Computed values

Cu2MnAlTe4 (#121); r2SCAN+rVV10; resistivity–mean free path product along the worst axis: 38.8 ×10⁻¹⁶ Ω m²; transport spin polarization: 100 %